First-principles data

## otherwise H-saturated Si(110), reaction SiH4(g) → SiH3* + H* (dissociative adsorption) at two bonded surface atoms (bare Ge and bare Ge), slab model with a 1.25 nm² lateral cell
transition-state theory on HSE06-D3(BJ)//r²SCAN+rVV10 with a ωB97M-V cluster correction results
remark: r2SCAN+rVV10 missed its lab check on barriers
base-10 logarithm of the rate constant (s⁻¹) at 800 °C, with the adsorbed state as the initial state: 7.7
base-10 logarithm of the rate constant (s⁻¹) at 1000 °C, with the adsorbed state as the initial state: 8.3

## H-passivated Si(001)-(2×1), reaction SiHCl3(g) + H* → SiHCl2* + HCl(g) (exchange with a surface group; the two bonds swap partners) at a surface Si atom, slab model with a 2.36 nm² lateral cell
transition-state theory on HSE06-D3(BJ)//r²SCAN+rVV10 results
remark: not checked against measurements
base-10 logarithm of the rate constant (s⁻¹) at 800 °C, with the adsorbed state as the initial state: 4.0
base-10 logarithm of the rate constant (s⁻¹) at 1000 °C, with the adsorbed state as the initial state: 5.4

## α-cristobalite SiO2(101) with single silanols (one OH per surface Si) at 4.9 per nm², reaction O-SiMe2(NMe2)* → O-SiHMe2* + MeN=CH2 (β-hydride elimination; following O-H* + SiMe2(NMe2)2 → O-SiMe2(NMe2)* + HNMe2; the grafted Si is bonded to one O of the surface), slab model with a 1.63 nm² lateral cell
transition-state theory on RPBE//r²SCAN+rVV10 results
remark: not checked against measurements
log k (base 10, s⁻¹), 100 °C: -30.8
log k (base 10, s⁻¹), 200 °C: -21.3
log k (base 10, s⁻¹), 300 °C: -15.2
log k (base 10, s⁻¹), 400 °C: -10.9